r2SCAN+rVV10 gives AgCaAs (P-62m) a formation energy per atom of -0.91 eV/atom.
r²SCAN gives Sn2Ir2Mg (P-3m1) a formation energy per atom of -0.35 eV/atom.
r²SCAN predicts that NiCe4Sb4 (Immm) has a formation energy per atom of -1.22 eV/atom.
r²SCAN predicts that Tl2CsF6 (Fm-3m) (non-spin-polarized) has a formation energy per atom of -2.20 eV/atom.
r2SCAN+rVV10 gives Cs2PbHgCl6 (Fm-3m) a formation energy per atom of -1.66 eV/atom.
GGA-PBE gives alpha-CrRbCl3 a formation energy per atom of -1.40 eV/atom.
GGA-PBE predicts that cubic antiperovskite Ca3PN has a formation energy per atom of -1.03 eV/atom.
r2SCAN+D3 gives Mg3Si2O5(OH)4 (P31m) a formation energy per atom of -2.46 eV/atom. As measured, Mg3Si2O5(OH)4 (antigorite) has a formation enthalpy of -4361 kJ/mol (298.15 K).